Simulation summary

## Ti2HfN2O (1 1 0) in I4mm, 8.7 Å thin film
SevenNet-0 (machine-learned potential) results
specific surface energy: 1.17 J m-2